Computed values

crystal, symmetry, system, functional, result
lithium copper silicide Li7Cu2Si, "Imma, #74", -, r2SCAN, mass density 2.21 g/cm^3; atomization energy per atom 2.41 eV per atom; N(E_F) 0.25 per eV per atom
Ti2B2Sb, P-6m2, -, PBE, mass density 6.16 g/cm^3; decomposition energy (negative if stable) 112 meV atom⁻¹; atomization energy per atom 5.87 eV per atom; N(E_F) 0.72 per eV per atom
UTiSb, P4/nmm, -, PBE, mass density 9.78 g/cm^3; decomposition energy (negative if stable) 178 meV atom⁻¹; atomization energy per atom 4.92 eV per atom; N(E_F) 1.85 per eV per atom
LaTaON2, Imma, -, PBE, mass density 9.05 g/cm^3; decomposition energy (negative if stable) -9 meV atom⁻¹; atomization energy per atom 7.13 eV per atom
ordered PdTe0.5Se1.5, "P1, #1", -, r2SCAN, mass density 6.51 g/cm^3; decomposition energy (negative if stable) 14 meV atom⁻¹; atomization energy per atom 3.32 eV per atom
ordered Ta0.5Nb0.5Cr2, "F-43m, #216", -, r2SCAN, mass density 9.73 g/cm^3; decomposition energy (negative if stable) 105 meV atom⁻¹; atomization energy per atom 4.62 eV per atom; N(E_F) 0.89 per eV per atom
NaC6, P63/mmc, -, r2SCAN, mass density 2.16 g/cm^3; decomposition energy (negative if stable) 14 meV atom⁻¹; atomization energy per atom 6.67 eV per atom; N(E_F) 0.23 per eV per atom
BeMnAlO4, P212121, -, r2SCAN+U, mass density 4.15 g/cm^3; decomposition energy (negative if stable) 6 meV atom⁻¹
Sr3Fe2TeO9, P-3m1, -, r2SCAN+U, mass density 5.78 g/cm^3; decomposition energy (negative if stable) -23 meV atom⁻¹
AsOBr3, "Pnma, #62", -, r2SCAN+rVV10, mass density 3.89 g/cm^3; decomposition energy (negative if stable) 93 meV atom⁻¹; atomization energy per atom 2.56 eV per atom
yttrium indium selenide YInSe3, "R3m, #160", -, r2SCAN+rVV10, mass density 5.12 g/cm^3; decomposition energy (negative if stable) 26 meV atom⁻¹; atomization energy per atom 4.43 eV per atom
ordered Ta0.5Nb0.5S2, "R3m, #160", -, r2SCAN+rVV10, mass density 5.65 g/cm^3; decomposition energy (negative if stable) 2 meV atom⁻¹; N(E_F) 0.58 per eV per atom
LaCo4B, Cmmm, no spin, r2SCAN, mass density 8.55 g/cm^3; atomization energy per atom 4.79 eV per atom; N(E_F) 1.29 per eV per atom
silver iron selenide AgFe3Se5, "Cm, #8", -, r2SCAN, mass density 5.06 g/cm^3; atomization energy per atom 3.57 eV per atom
NaZn2(BO3)Cl2, "R32, #155", -, r2SCAN+rVV10, mass density 2.75 g/cm^3; decomposition energy (negative if stable) 43 meV atom⁻¹; atomization energy per atom 4.43 eV per atom
U4P5S3, "I4mm, #107", -, r2SCAN, mass density 8.27 g/cm^3; decomposition energy (negative if stable) -4 meV atom⁻¹; atomization energy per atom 5.34 eV per atom; N(E_F) 0.66 per eV per atom